Compound  Symmetry  Method  Remark  Result
monoclinic GaZn₄Ag₂  C2/m, no. 12  r²SCAN  -  interband part of Im ε(ω) at a photon energy of 3 eV 13; interband part of Im ε(ω) at a photon energy of 5 eV 2.9
Sc3TiC2Se2  P3m1  r²SCAN  -  elastic modulus c11 258 GPa; elastic modulus c12 70.8 GPa; elastic modulus c13 70.6 GPa; elastic modulus c33 270 GPa; elastic modulus c44 99.9 GPa; elastic modulus c14 3.5 GPa
orthorhombic Rh₅LaAs₂  Immm, no. 71  r²SCAN  metallic, and in good metals electrons carry most of the heat  B/G ratio 2.39; compressional wave velocity 5.26 km s⁻¹; speed of sound (transverse waves) 2.73 km s⁻¹; mean sound velocity v_m 3.05 km s⁻¹; Debye temperature 355 K; amorphous limit of the lattice thermal conductivity 0.91 W/m·K
monoclinic GaLaP  C2/m, no. 12  r²SCAN+rVV10  -  shortest Ga–P distance 2.36 angstrom; shortest La–P distance 2.95 angstrom
tetragonal Sn₃Pt₄NiSr₂  P-4m2, no. 115  r²SCAN  -  calculated band gap including spin-orbit coupling 0.00 eV
orthorhombic CaNa₅H₇  Cmcm, no. 63  HSE  -  calculated smallest valence-to-conduction band separation at the same k-point 4.37 eV; calculated band gap including spin-orbit coupling 4.19 eV
Ca2FeIrO6  C2/m  r²SCAN+U  -  local magnetic moment on Fe 3.94 Bohr magnetons; local magnetic moment on Ir 0.92 Bohr magnetons
tetragonal Cu₄Pt₅Ni  P4/mmm, no. 123  r²SCAN  -  cell volume per atom 13.4 Å3/atom